First-principles data

LuOI (space group P4/nmm)
functional: r2SCAN+rVV10
magnetization M: 0.0 μB per atom

CN|Si1Ge1Si1|F at −2.1% strain with 17.8×10¹² electrons per cm²
functional: our DFT code (LDA, charged gate)
gate bias (VG): -2.01 V
capacitance-equivalent oxide thickness: 1.69 nm

Si: silicon with 2 O and 1 Si added, structure df7f1d
functional: our DFT code (PBEsol)
energy relative to the initial configuration: 0.38 eV

intermetallic CeTa3 (space group Pm-3m, #221)
functional: DFT-PBE
average volume per atom: 21 A^3/atom

gamma-Ag3SI
functional: DFT-HSE06
calculated direct band gap: 2.00 eV
expt.: Ag3SI (α, Im-3m): optical gap = 1.47 eV (298 K, quenched, photoacoustic spectroscopy)

CsSrF3 (space group R-3c)
functional: DFT-r2SCAN
formation energy from the elements: -3.7 eV atom⁻¹

RaAc2Pd2Pt (space group Cmcm)
functional: r2SCAN+rVV10
formation energy from the elements: -0.8 eV atom⁻¹

KVO3·H2O (space group Pna21)
functional: DFT-r2SCAN
D_calc: 2.60 g/cm³
decomposition energy ΔEd (compound minus competing phases): 13 meV/atom
E_coh: 4.66 eV atom⁻¹

CuGaSe2:Be ([Be] = 10^17.5 cm⁻³, growth temperature 950 °C, anion share 1, Cu share 1)
functional: VASP (PBEsol)
log10 concentration at the solubility limit (at./cm³): 21.02
supersaturation (μ − μ_sat): -0.855 eV

B2 LiMg, (310) surface
functional: r2SCAN+rVV10
γ_surf: 0.8 J m-2

NaAl3Ti2O9 (space group R-3)
functional: DFT-r2SCAN
D_calc: 3.81 g/cm³
E_coh: 6.25 eV atom⁻¹

CrCl2 (space group C2/m)
functional: r2SCAN+rVV10
energy per unit area required to peel a layer from the bulk: 12.6 meV/Å^2
exfoliation energy E_exf (dispersion term omitted): 2.0 meV/Å^2

PbGeO3 (space group R-3, #148)
functional: vdW-DF3-opt2
magnetization M: 0.0 μB per atom

CaAcGe3 (space group Cmcm)
functional: DFT-r2SCAN
average volume per atom: 26 A^3/atom

Cl|Si1Ge1|F at −3% strain with 20×10¹² holes per cm²
functional: our DFT code (LDA, charged gate)
electric-field-induced band gap shift: -58 meV

Tl3SbO3 (space group P2_13, #198)
functional: DFT-HSE06
calculated VBM–CBM gap: 2.4 eV

+0.3% strained GaAs with Ge doping of 5 × 10¹⁶ cm⁻³
functional: VASP (PBEsol)
remark: the next with an even envelope
energy separation to the next level: 9.98 meV

Ag2S (space group Cmcm)
functional: an optimally tuned hybrid with spin-orbit coupling
calculated VBM–CBM gap: 2.1 eV
expt.: Ag2S (P21/c): band gap = 0.9 eV (300 K)

HfO2: monoclinic HfO2 with 2 Ta added, and 2 Hf and 1 O removed, in charge state +2, structure 96b539
functional: our DFT code (PBEsol)
energy relative to the initial configuration: -0.38 eV

PtBeSi (platinum beryllium silicide) (space group Pnma, #62)
functional: DFT-r2SCAN
D_calc: 9.73 g/cm³
E_coh: 5.27 eV atom⁻¹
N(EF): 0.166 per eV per atom

K4FeCrO8 (potassium iron chromium oxide) (space group Cm, #8)
functional: r2SCAN+U
average volume per atom: 17 A^3/atom

Cs3(HF2)2I (space group Amm2)
functional: r2SCAN+rVV10, with polar phonons by Feynman's polaron
phonon-renormalised electron mass (Fröhlich polaron): 1.293 m₀

Fe2AsS3 (space group Pm, #6)
functional: DFT-r2SCAN
largest site-resolved magnetic moment: 1.00 Bohr magnetons
saturation magnetic polarisation Js: 0.00 T
abs(P(EF)): 0.0 %
magnetic energy difference ΔE = E_other − EFM (lowest-energy other order): -6.2 meV per magnetic atom

SrAu2Ge2 (space group I4/mmm), (112) surface
functional: DFT-PBE
work function Φ: 4.0 eV